Computed values

Task: estimate the binary-encounter-Bethe (BEB) theory on G0W0 levels//ωB97X-D3(BJ) result for gaseous Mo(OMe)3 (name: trimethoxomolybdenum) (remark: not checked against measurements).
Answer: total electron-impact ionization cross section at 50 eV 19.2 Å², total electron-impact ionization cross section at 70 eV 20.6 Å², total electron-impact ionization cross section at 100 eV 20.4 Å², total electron-impact ionization cross section at 200 eV 16.6 Å², total electron-impact ionization cross section at 500 eV 10.0 Å² and total electron-impact ionization cross section at 1000 eV 6.12 Å²

Task: estimate the B2GP-PLYP-D3(BJ)//ωB97X-D3(BJ) result for the gas-phase dissociation TeCl(NHtBu) → TeCl + NHtBu (remark: not checked against measurements).
Answer: bond strength (BDE, 0 K) 2.29 eV

Task: estimate the ωB97X-D3(BJ) result for the reactant complex of the gas-phase reaction Mo(CO)5 + Si(OH)3(Si(OH)3) → Mo(Si(OH)3)2(CO)5 (singlet; second reactant: a molecular model of an oxygen vacancy, which is an Si-Si bond; surface modeled: silica).
Answer: length of the silicon–silicon bond that breaks during the reaction 2.32 Å, Mayer bond order of the Si-Si bond cleaved in the reaction 0.88, Mo-Si distance, shorter of the reaction's new bonds 3.48 Å, Mo-Si Mayer index, shorter of the reaction's new bonds 0.00, bond distance d_Mo–Si of the longer bond created by the reaction 4.42 Å and molybdenum–silicon Mayer bond order for the longer bond formed during the reaction 0.00

Task: estimate the LAK on r²SCAN geometries result for beryllium-doped germanium (Fd-3m) with a substitutional dopant concentration of 6.8×10²⁰ cm⁻³ (1.56 at.%) (periodic array of neutral dopants, at the undoped r2SCAN lattice, no spin-orbit coupling, conduction band edge taken at L) (remark: not checked against measurements).
Answer: relative band velocity at EF (doped/undoped, with the dopant-array band-folding correction) 0.99, Fermi-surface spectral weight of the unfolded band 92 %, Be band character at EF 2.8 % and fraction of the band on the replaced host atom prior to doping, at the Fermi surface 1.6 %

Q: What does BEEF-vdW on rev-vdW-DF2 geometries give for an ordered monolayer of the phosphonic acid C6H7O3P (R-PO(OH)2 → RPO3H* + H*, R = phenyl, H* on a surface anion) on bare RuO2(110) (remark: not checked against measurements; r2SCAN+rVV10's magnetism here may be an artefact; a small difference, which magnifies errors; at one density or more, not every molecule is bonded to the surface; at one density or more, protons moved, so the layer isn't quite the equation's product; at one density or more, without spin, though the layer may be magnetic)?
A: The reaction energy per additional molecule as coverage goes from 3.40 to 5.10 nm⁻² (negative if favourable) is 0.2 eV.

Q: What does ωB97X-D3(BJ) give for the transition state of the gas-phase silylation RuOF4 + SiHCl3 → RuO(SiCl3)F3 + HF (singlet path)?
A: The r_Ru–F (breaking bond) is 2.01 Å, the bond order (Mayer) of the Ru–F bond undergoing cleavage is 0.54, the r_H–Si (breaking bond) is 1.72 Å, the bond order (Mayer) of the H–Si bond undergoing cleavage is 0.35, the r(Ru–Si) for the bond being formed is 2.77 Å and the forming-bond Ru-Si Mayer BO is 0.45.

Task: estimate the optB86b-vdW on r²SCAN geometries result for vacancy-mediated Cr diffusion in RuTi (No. 221) (on Ru's site, paired with a vacancy of Ru, rich limits set by the pure elements or spontaneous vacancies, ignoring other compounds) (remark: the same calculation in r2SCAN missed its lab check; an upper bound; diffusion in real samples may be far faster).
Answer: activation energy of diffusion with equilibrium vacancies, Ru-rich 6.80 eV and activation energy of diffusion with equilibrium vacancies, Ti-rich 5.28 eV

Task: estimate the r2SCAN result for a Ga atom (bonded to 4 O; 2.87 Å from the defect) at an O vacancy holding two H (charge 0; as two H on metals; the missing O was bonded to 3 Ga; nearest metals Ga at 1.8 Å, Ga at 1.9 Å, Ga at 2.0 Å, Ga at 2.8 Å and Ga at 3.2 Å) in amorphous-phase Ga2O3 (remark: not checked against measurements; a learned potential made the glass; with the core hole its sign may differ).
Answer: Ga 1s binding energy shift in the initial-state approximation, relative to the Ga mean in the pristine film -0.40 eV and initial-state Ga 1s core-level binding energy shift relative to the same atom in the defect-free structure -0.08 eV

Q: What does LAK on r²SCAN geometries give for an O atom (bonded to 2 In, 1 Ga and 1 Zn; 3.07 Å from the defect) at an O vacancy holding two H (charge +2; as one H on metal and a hydroxyl; the missing O was bonded to 3 In; nearest metals In at 2.1 Å, In at 2.1 Å, In at 2.2 Å, In at 3.0 Å and In at 3.5 Å) in amorphous 4:1:1 indium-gallium-zinc oxide (remark: such values missed their lab check; a learned potential made the glass; the structure isn't a minimum in HSE06; the sign means little, as η is near 1)?
A: The nuclear quadrupole coupling constant C_Q of ¹⁷O is -2.62 MHz.

Q: What does r²SCAN molecular dynamics give for the recoil ejection of SiCl from the surface of initially bare α-quartz SiO2(0001), closed by siloxane bridges, then modified (added HCl: 0.7 per nm²) (kick along the outward normal to the group SiCl as a whole, which has 3 Si-O bonds to the surface and whose Si lies 1.94 Å below the highest atom, 1.44 nm² cell at 0 K) (remark: not checked against measurements)?
A: The estimated outward translational kinetic energy of emitted SiCl far from the surface, given a recoil of 43.15 eV is 22.74 eV and the estimated outward translational kinetic energy of emitted SiCl far from the surface, given a recoil of 53.72 eV is 34.56 eV.

Q: What does LAK on r²SCAN geometries give for an O atom (bonded to 2 Ga and 1 Zn; 3.36 Å from the defect) at interstitial H (charge +1; as a hydroxyl; nearest metals Ga at 2.3 Å, Zn at 2.4 Å, Zn at 2.5 Å, Zn at 2.7 Å and Ga at 2.9 Å) in amorphous In-Ga-Zn oxide (In:Ga:Zn = 1:3:2) (remark: such values missed their lab check; a learned potential made the glass; includes a lasting rearrangement of the glass)?
A: The nuclear quadrupole coupling constant C_Q of ¹⁷O is 3.73 MHz.

Task: estimate the HSE06 result for W on Hf's site next to interstitial H in HfZrO4 (Pc) (net spin 2 μB at charge -1 and 1 μB at charge -2, in a metastable form at charge -2) (remark: the host also self-traps holes; such energies were too low in their lab check).
Answer: vertical photoluminescence energy for hole capture at charge -2 3.50 eV

Task: estimate the r2SCAN result for an O atom (bonded to 2 In and 2 Ga; 2.89 Å from the defect) at interstitial H (charge +1; as a hydroxyl; nearest metals Ga at 2.4 Å, Ga at 2.5 Å, In at 2.7 Å, Ga at 2.9 Å and Ga at 3.0 Å) in amorphous 2:3:1 indium-gallium-zinc oxide (remark: not checked against measurements; a learned potential made the glass; without the cell's charged background, about 0.2 eV higher per unit of positive charge; with the core hole its sign may differ).
Answer: O 1s binding energy shift in the initial-state approximation, relative to the O mean in the pristine film 0.20 eV and initial-state O 1s core-level binding energy shift relative to the same atom in the defect-free structure 0.24 eV

Task: estimate the LAK on r²SCAN geometries result for an O atom (bonded to 4 In; 3.15 Å from the defect) at interstitial H (charge +1; as a hydroxyl; nearest metals In at 2.7 Å, In at 2.8 Å, Zn at 2.8 Å, In at 2.9 Å and In at 3.1 Å) in amorphous ternary oxide containing indium and zinc in a mole ratio of 2 to 1 (remark: such values missed their lab check; a learned potential made the glass).
Answer: nuclear quadrupole coupling constant C_Q of ¹⁷O 2.51 MHz

Task: estimate the r²SCAN on r²SCAN+rVV10 geometries result for a C atom (bonded to 3 H and C; one of 2 alike) of intact adsorbed acetone on hydroxylated m-ZrO2(-111) at a bridging OH coverage of 4.5 nm⁻² (coverage 0.75 per nm²) (remark: a bond of the surface opens).
Answer: ground-state QTAIM charge of C -0.03 e, C Bader charge (core-hole state, incl. hole charge) -1.07 e, adsorbate's uptake of Bader electrons in response to core ionisation (overstates the charge transfer) 0.20 and difference between the highest and lowest initial-state C 1s shifts of like atoms 0.06 eV

Task: estimate the HSE06 result for N on O's site next to Ti on Hf's site in HfSiO4 (I41/amd) (charge 0, spin 1/2, about Cs symmetry, nucleus: O with 1 Si at 1.63 Å and 2 Hf at 2.11 to 2.28 Å, 2.86 Å from the atom with the most spin, mean of 2 alike) (remark: the sign means little, as η is near 1).
Answer: ¹⁷O quadrupolar coupling constant CQ 2.77 MHz and quadrupolar asymmetry parameter ηQ 0.99

Task: estimate the optB88-vdW//rev-vdW-DF2 result for Ru(acac)2(CO)2 adsorbed on Ru(0001) precovered with 5.0 CH3 per nm² (1.59 nm² cell, acac: acetylacetonate) (remark: the same calculation in rev-vdW-DF2 missed its lab check on clean surfaces).
Answer: adsorption energy E_ads (negative = bound) -1.93 eV and shift in adsorption energy vs. the clean surface (positive if weaker) 0.83 eV

Task: estimate the r²SCAN+rVV10 result for one Ar atom in vitreous La2Si2O7 (at one cell's lowest site, centred 2.51 Å from the nearest atom of the undisturbed glass, closest contact Ar to O 2.65 Å, at rest) (remark: a learned potential made the glass).
Answer: harmonic vibrational frequency of the guest's highest mode with the glass atoms frozen 210 cm⁻¹, 2nd highest harmonic vibrational wavenumber of the guest in the rigid glass 180 cm⁻¹ and guest harm. vib. freq. (3rd highest, glass fixed) 140 cm⁻¹

Q: What does r²SCAN ΔSCF give for a substitutional Ga impurity at the Si site paired with a substitutional Ti impurity at the Si site in 4H-SiC (No. 186) (4H polytype, charge -1, on the Si site with 4 C at 1.89 to 1.90 Å and the Si site with 4 C at 1.88 to 1.89 Å, atom: C with 2 Si at 1.83 Å, 1 Ti at 1.97 Å and 1 Ga at 2.01 Å, 2.0 Å from the defect) (remark: such values missed their lab check)?
A: The C 1s binding energy shift with respect to the corresponding site in the pristine bulk is -1.26 eV, the ΔEB(C 1s) relative to the perfect-crystal C site average is -1.23 eV, the initial-state C 1s binding-energy shift with respect to the corresponding site in the pristine crystal is -1.01 eV and the final-state contribution to the C 1s core-level shift relative to the same site in the perfect crystal is -0.25 eV.

Task: estimate the HSE06 + one-dimensional multiphonon theory result for a vacancy of O in wurtzite BeO (P63mc) (net spin 1 μB at charge +1 and 0 μB at charge 0) (remark: other routes probably dominate; such values missed their lab check badly, and real capture can be far faster).
Answer: direct nonradiative multiphonon electron capture cross section at T = 300 K, initial charge state +1 2.1e-24 cm², direct nonradiative multiphonon electron capture cross section at T = 150 K, initial charge state +1 1.6e-24 cm², direct nonradiative multiphonon electron capture cross section at T = 450 K, initial charge state +1 9.6e-24 cm², direct multiphonon rate coefficient for electron capture at T = 300 K into the defect with initial charge q = +1 3.2e-17 cm³/s and activation energy of the electron capture cross-section near 300 K, charge state +1 0.06 eV

Q: What does rev-vdW-DF2 give for the band of the symmetric Si-H stretch of SiH2 bonded to C and Si (one mode per cell) at the reacting site after the step SiH3CH3(g) → SiH2CH3* + H* (at an adatom and the nearest rest atom (bare Si and bare Si)) on clean Si(111)-2×2 with adatoms (1.5 nm² cell) (remark: not checked against measurements; the product may have lower forms)?
A: The IR intensity per cell with the field normal to the surface is 7.5 km/mol.

Q: What does HSE06 give for a substitutional Hf impurity at the Al site paired with a vacancy on the N sublattice in AlN (net spin 1 μB at charge +1 and 2 μB at charge 0)?
A: The configuration coordinate displacement ΔQ for the +1/0 transition is 1.49 amu^½ Å and the maximum atomic displacement between charge states +1 and 0 is 0.10 Å.

Task: estimate the optB88-vdW//rev-vdW-DF2 result for the reaction Ni(CH2CHCH2)(Cp)* → Ni(CH2CCH2)(Cp)* + H* on Si-terminated NiSi2(111) precovered with 15.6 Ni per nm² (1.15 nm² cell) (remark: the same calculation in rev-vdW-DF2 missed its lab check on clean surfaces' barriers).
Answer: transition-state energy relative to the adsorbed reactant 1.19 eV and transition-state energy relative to the gas-phase reactant -1.11 eV

Q: What does r2SCAN give for germanium diffusion along the CSL heterointerface of Ir(111) and O-terminated low-quartz SiO2(0001) (matched at 13:4 surface cells, rotated by 13.9°, SiO2 strained by -0.4% and -0.4%) (remark: this method missed its lab check; an idealized interface)?
A: The migration energy of the Ge–vacancy pair on Ir sites along [-101] is 2.60 eV and the migration energy of the Ge–vacancy pair on Ir sites along [1-21] is 2.60 eV.